According to PBE0-D3(BJ)/SMD//B3LYP-D4, In–O bond cleavage in InCl$_2$(H$_2$O)-OIn(OH)$_2$(H$_2$O) (a cluster model of In$_2$O$_3$) by HF in aqueous solution (microsolvated by 3 extra waters, 1 mol/L etchant, metal binds the entering ligand first) (remark: this method missed its lab check; includes the metal's uptake of water; the metal may hold too few waters; forms with a further bridge, which can be much lower, were left out) has a Gibbs energy of the reactant complex relative to the separated reactants (25 °C) of -40.1 kJ/mol, a Gibbs energy of the first transition state relative to the separated reactants (In-F forms, 25 °C) of -12.5 kJ/mol, a Gibbs energy of the intermediate relative to the separated reactants (with the bond whole and a new group other than water on the metal, 25 °C) of -50.6 kJ/mol, a Gibbs energy of the second transition state relative to the separated reactants (In-O breaks, 25 °C) of -21.9 kJ/mol and a Gibbs energy of the product complex relative to the separated reactants (25 °C) of -35.1 kJ/mol.
At the HSE06 on r²SCAN+rVV10 geometries level, a bilayer of H-MoSeTe (Te-Mo-Se from the bottom) on H-MoSeTe (Se-Mo-Te from the bottom) in AbA BcB stacking (sites lettered from the bottom, anions in capitals) (remark: not checked against measurements) shows a calculated band gap of 1.6 eV.
According to DFT (PBEsol), the band of the antisymmetric Ru-C stretch of C bonded to O and Ru (mixed with the torsion of OH bonded to Si; one mode per cell) at the reacting site after the step Ru(chd)(CO)3 → Ru(chd)(CO)2* + CO (chd = 1,3-cyclohexadiene) on α-cristobalite SiO$_2$(101) slab bearing 4.9 single silanols (≡Si-OH) per square nanometer of surface (cell area 1.6 nm²) (remark: the product may have lower forms) has a mean length of the stretching bonds of 1.852 Å.
At the PBEsol ΔSCF on HSE06 geometries level, a Si atom (bonded to 4 C at 1.87 to 1.96 Å; 2.5 Å from the defect's centre; 0.7 Å into the 4H-SiC from the interface at the Si face (0001) of 4H-SiC) at interstitial H (charge +1; 1.1 Å into the amorphous SiO2 from the interface at the Si face (0001) of 4H-SiC) in a stack of nitrided SiO2 on the polar faces of 4H-SiC (remark: atoms' shifts narrowly missed their lab check; one small model of the interface; the frozen core made Si's shifts 12% too large in test molecules) shows a core-level Si 2p binding-energy shift (relative to the mean line inside the 4H-SiC without the defect) of 0.63 eV, an initial-state part of the Si 2p shift (relative to the mean line inside the 4H-SiC without the defect) of 0.61 eV and a final-state (screening) part of the Si 2p shift (relative to the mean line inside the 4H-SiC without the defect) of 0.02 eV.
According to r2SCAN meta-GGA, cleavage fracture on a (100) plane decorated with P_Cu substitutional defects in Cu [Fm$\bar{3}$m] (3.92 P atoms/nm² (1 per 4 primitive in-plane cells), charge-neutral supercell, cleavage plane between atomic layers 1.79 Å apart, P in the crystal prior to cleavage) has a Bader charge of P of -0.54 e and a shortest P-Cu distance of 2.531 Å.
At the rev-vdW-DF2 level, the reaction CCHCHCHCHC* → CCHCHCHCC* + H* on Ir(100) shows a C-H distance in the transition state (breaking bond) of 1.41 Å, a magnitude of the transition state's imaginary frequency (rigid slab) of 666 cm-1, a net Bader charge on the adsorbate in the transition state of -0.90 e and a zero-point correction to the forward barrier of -0.12 eV.
According to DD-r²SCAN, a hafnium atom occupying a magnesium lattice site in B1 MgO (total magnetic moment 0 μB for q = +2 and 1 μB for q = +1) (remark: such values missed their lab check) has a vertical emission energy if radiative (electron capture at charge +2) of 0.62 eV, a vertical photoionization energy (electron release from charge +1) of 3.36 eV, a vertical emission energy if radiative (hole capture at charge +1) of 5.26 eV and a vertical photoionization energy (hole release from charge +2) of 8.00 eV.
According to RPBE on r²SCAN geometries, Re on Ti's site in amorphous Ti42Si8N50 (mean over sites) (remark: not checked against measurements; a learned potential made the glass) has a substitution energy (against bulk Re and bulk Ti) of 3.03 eV.
At the r²SCAN with HSE06 band edges + a polaron self-interaction correction level, a bismuth atom occupying a magnesium lattice site in Zn$_7$MgSe$_8$ [F$\bar{4}$3m] (alloy with ordered site occupancies) (remark: such peaks were too low in GaN) shows an emission peak if radiative (hole capture at charge 0) of 1.46 eV.
According to r2SCAN meta-GGA, a rhodium atom occupying a gallium lattice site in zinc-blende GaAs [F$\bar{4}$3m] (total magnetic moment 1 μB for q = +1 and 2 μB for q = 0) (remark: the spin is unsure; such energies were too low in their lab check) has a vertical emission energy if radiative (electron capture at charge +1) of 0.53 eV, a vertical photoionization energy (electron release from charge 0) of 0.74 eV, a vertical emission energy if radiative (hole capture at charge 0) of 0.21 eV and a vertical photoionization energy (hole release from charge +1) of 0.43 eV.
At the HSE06 on r²SCAN geometries level, an O atom (bonded to 1 In and 3 Ga; 3.33 Å from the defect) at interstitial H (charge +1; as a hydroxyl; nearest metals Zn at 2.4 Å, Ga at 2.6 Å, In at 2.7 Å, Ga at 2.9 Å and Ga at 3.3 Å) in amorphous In-Ga-Zn oxide (In:Ga:Zn = 1:4:1) (remark: such values missed their lab check; a learned potential made the glass) shows a quadrupole coupling C_Q of ¹⁷O of -1.96 MHz.
At the r²SCAN+rVV10 level, the band of the Si-H stretch of SiH bonded to three Si (3 modes per cell) at the reacting site before the step Si-H* + CoCp2 → Si-C5H5* + CoH(C5H5) on H-passivated Si(100)-2×1 surface made up of H–Si–Si–H dimers (cell area 1.2 nm²) (remark: not checked against measurements) shows an infrared intensity (per cell, field normal to the surface) of 53 km/mol.
According to HISS + transition-state theory with r²SCAN prefactors, H_i defect in amorphous In-Ga-Zn oxide, cation ratio In:Ga:Zn = 5:1:3 (model 1 (168 atoms/cell)) (remark: a learned potential made the glass; the activation energy is too high, to judge by measurements) has an activation energy of the defect's diffusivity (charge +1, 100 to 400 °C) of 1.18 eV and a log10 of the diffusivity's Arrhenius prefactor in cm²/s (charge +1, 100 to 400 °C) of -1.6.
According to PBE0-D3(BJ) on r²SCAN+rVV10 geometries, the reaction La-O + NH3 → La-NH2 + H-O of one molecule with one La-O bond in amorphous phase of La$_2$Si$_2$O$_7$ (one representative scissile bond (2.43 Å), attacked La centre bound to 8 O, leaving-group O bound to 1 Si and 2 La at 108° and 157° to the scissile bond) (remark: the same calculation in r2SCAN+rVV10 missed its lab check on reaction energies; a learned potential made the glass; other bonds change too; the search is unsure in glasses with a metal; includes a lasting rearrangement of the glass) has a reaction energy (from the free gas and the empty glass, negative if favourable) of 0.98 eV.
According to r²SCAN+rVV10, a single Cr adatom at a close-packed step of W(110) (remark: this method missed its lab check on metal adatoms; functionals disagree on its spin; the slab's magnetism may be an artefact) has an adsorption energy at the step's foot, from the free atom (negative if bound) of -3.773 eV.
At the RPBE + defect scattering theory level, interstitial C next to a vacancy of Ti in TiSi2 [Fddd] (in a hole beside the vacant site, with a the shortest axis and c the longest) (remark: not checked against measurements) shows a residual resistivity in the dilute limit (averaged over directions) of 44.1 μΩ cm per at.%.
At the PBEsol on r²SCAN geometries level, vacancy-assisted vanadium migration in IrO$_2$ [P4$_2$/mnm] (occupying the Ir lattice site, associated with a missing Ir atom) (remark: not checked against measurements; activation energies built on it missed their lab check) shows a migration barrier (in all three dimensions) of 4.98 eV and a top of the highest hop in which the guest moves (above the lowest guest-vacancy pair) of 3.66 eV.
At the r2SCAN meta-GGA level, the 60 In atoms in amorphous In-Zn-O with In:Zn = 5:1 (non-defective cell, melt-quench realization 7) (remark: not checked against measurements; a learned potential made the glass) shows a standard deviation over atoms of the initial-state In 1s shift of 0.25 eV, a lowest initial-state In 1s binding-energy shift (relative to their mean) of -0.58 eV and a highest initial-state In 1s binding-energy shift (relative to their mean) of 0.74 eV.
At the r2SCAN meta-GGA level, an O atom (bonded to 3 Ga; 2.30 Å from the defect) at interstitial H (charge -1; as H on metal; nearest metals Ga at 1.6 Å, Ga at 2.0 Å, Ga at 2.7 Å, Ga at 2.9 Å and Ga at 2.9 Å) in Ga$_2$O$_3$ (amorphous) (remark: such values missed their lab check; a learned potential made the glass; usually not the lowest form at this charge) shows a quadrupole coupling C_Q of ¹⁷O of 5.67 MHz and a field-gradient asymmetry η of 0.43.
At the DFT-LDA level, polar orthorhombic (Pca21) HfO2 with La on 3.12% of the cation sites and P on 3.12% of the cation sites (stress-free, one quasi-random Hf30LaPO64 cell, single domain, axis 1 the long one and 3 along the polarization as counted from fluorite) (remark: not checked against measurements) shows an elastic constant C44 of 89 GPa, an elastic constant C55 of 87 GPa and an elastic constant C66 of 124 GPa.
At the binary-encounter-Bethe (BEB) theory on G0W0 levels//ωB97X-D3(BJ) level, gaseous Nb(NtBu)(OH)3 (name: (tert-butylimido)trihydroxoniobium) (remark: not checked against measurements) shows a total electron-impact ionization cross section at 70 eV of 24.6 Å², a total electron-impact ionization cross section at 100 eV of 24.4 Å², a total electron-impact ionization cross section at 200 eV of 19.8 Å², a total electron-impact ionization cross section at 500 eV of 11.9 Å² and a total electron-impact ionization cross section at 1000 eV of 7.27 Å².
At the rev-vdW-DF2 level, *CHCHCHCHCC → *CCHCHCHCC + *H over Rh(100) (remark: not checked against measurements) shows a reaction energy (each species adsorbed separately) of -0.10 eV.
According to DFT (PBEsol), a single Al adatom on Ag(111) under 3% of biaxial compression (remark: not checked against measurements) has a hopping diffusion barrier in the easiest direction of 0.065 eV and a barrier for exchange with a surface atom of 0.717 eV.
At the LAK with a full core hole on r²SCAN geometries level, an O atom (neighbours Ga at 1.87 Å (which has 4 O), Zn at 2.08 Å (4 O), In at 2.18 Å (6 O), In at 2.40 Å (6 O); 2.6 Å from the defect) at an O vacancy (charge +2; the missing O was bonded to 1 In and 2 Ga; nearest metals In at 2.4 Å, Ga at 2.4 Å, Zn at 2.7 Å, Zn at 2.8 Å and Zn at 3.0 Å) in non-crystalline In–Ga–Zn oxide with [In]:[Ga]:[Zn] = 1:2:1 (smeared by 1 eV, energy axis anchored to the peak position measured for ZnO) (remark: such values missed their lab check; a learned potential made the glass) shows an onset of the O K-edge absorption (where the cross-section reaches 0.25 Mb) of 532.08 eV, a centroid of the O K-edge absorption (over 528 to 548 eV) of 538.14 eV, a peak energy of the O K-edge absorption (1st of 2 peaks) of 534.3 eV and a peak energy of the O K-edge absorption (2nd of 2 peaks) of 537.8 eV.
At the r²SCAN+rVV10 level, the reaction Ta-N + HCl → Ta-Cl + H-N of one molecule with one Ta-N bond in amorphous phase of Ta$_3$N$_5$ (after reaction at one 2 Å bond chosen for a low-lying TS, a site with 5 N neighbors on the attacked Ta and 3 Ta on the leaving N, at 113° and 137° to the bond) (remark: a learned potential made the glass; other bonds change too; the molecule splits at another bond first; the attacked bond doesn't fully break) shows a distance from the attacked Ta to the leaving N of 2.19 Å, a distance from the attacked Ta to the molecule's Cl of 2.83 Å, a distance from the molecule's Cl to the transferred H of 2.78 Å and a distance from the leaving N to the transferred H of 1.05 Å.
At the HSE06 hybrid DFT level, a carbon atom occupying an oxygen lattice site in A-type La$_2$O$_3$ (spin state with total moment 0 μB for defect charge +4 and 1 μB for defect charge +3, metastable form of the defect at charge +4) (remark: one charge is never the lowest (negative U); the host also self-traps holes; such energies were too low in their lab check) shows a vertical emission energy if radiative (hole capture at charge +3) of 1.39 eV and a vertical photoionization energy (hole release from charge +4) of 3.97 eV.
At the r²SCAN ΔSCF on r²SCAN+rVV10 geometries level, a surface Ge atom (bonded to 2 Si and Ge, and to Si of the adsorbate; 0.4 Å below the adsorbate-free surface's top heavy atom) beside reacted Si2H6 (split into SiH3 (on Si) and SiH3 (on Ge)) on p(2×2) asymmetric-dimer phase of clean Si$_{0.5}$Ge$_{0.5}$(100) (surface coverage 0.82 nm⁻²) (remark: its lab check passed, but had no case like this; one random arrangement of the alloy; a 3p hole stands in for the 3d one; other products may be lower) shows a core-level Ge 3d5/2 binding energy (from the vacuum level of the adsorbate-free surface, calibrated to one measured line) of 34.03 eV, a core-level Ge 3d5/2 binding-energy shift (relative to the substrate's own line) of 0.11 eV, an initial-state part of the Ge 3d5/2 shift (relative to the substrate's own line) of 0.03 eV and a final-state (screening) part of the Ge 3d5/2 shift (relative to the substrate's own line) of 0.08 eV.
According to ωB97M-V/SMD//B3LYP-D4 with 12 explicit outer waters, aqueous [WO2(H2PO4)2(OH)(H2O)]⁻ (octahedral, singlet, ligand bound by 2 phosphoryl O, protonated at phosphoryl O ×4; ligand, in any protonation state: phosphate) has a total intrinsic atomic orbital charge on the outer waters of 0.04 e.
According to r²SCAN-D4//ωB97X-D3(BJ), the gas-phase dissociative ionization e⁻ + Hf(NMe2)(OH) → Hf(OH) + NMe2⁺ (rearranged) + 2 e⁻ (remark: not checked against measurements) has a thermochemical threshold energy at 0 K of 9.62 eV.
At the HSE06 ΔSCF level, an In atom (bonded to 7 O at 2.14 to 2.50 Å; 3.0 Å from the defect's centre; 1.7 Å into the amorphous InGa3Zn2O8 from the interface) at a Ga vacancy with added 3 H (charge 0; 2.5 Å into the amorphous InGa3Zn2O8 from the interface) in a stack of bilayer of a-HfO$_2$ on top of a-InGa$_3$Zn$_2$O$_8$ (remark: atoms' shifts narrowly missed their lab check; one small model of the interface) shows a core-level In 3d binding-energy shift (relative to the same atom without the defect) of 0.09 eV.
According to rev-vdW-DF2, Al(CH3)2Cl adsorbed on Al/Ir-terminated IrAl(110) precovered with 7.8 CH3 per nm² (1.02 nm² cell) (remark: this method missed its lab check on clean surfaces; it binds differently on the clean surface) has a change in adsorption energy from the clean surface (positive if weaker) of 1.34 eV.
At the rev-vdW-DF2 with HSE06 band edges level, a tin atom occupying a selenium lattice site in Ge$_4$Se$_3$S [P$\bar{1}$] (ordered alloy, Wyckoff site 2i with 3 Ge neighbors at an average distance of 2.57 Å, chemical potentials of the pure elements) (remark: not checked against measurements) shows a formation energy with Fermi level in mid gap of 2.00 eV and a most stable charge with Fermi level in mid gap of 0.00 e.